crystal	case	theory	remark	energy change on moving the solute from a substitutional site in bulk Mo to the segregation site [eV]
Rh at the Σ3 (111)[1$\bar{1}$0] symmetric tilt grain boundary of bcc Mo	substituting on the most compressed Mo site, one solute atom per 0.69 nm²	DFT (r2SCAN)	this method missed its lab check	-1.39